* CsSbF6 [P63mc]: DFT-HSE06 E_form -2.65 eV per atom
* Mg2CoO4 [Fd-3m, no. 227]: r²SCAN+U largest site-resolved magnetic moment 3.06 μB, μ0M 0.00 T, magnetic energy difference ΔE = E_other − EFM (lowest-energy other order) -50 meV per magnetic atom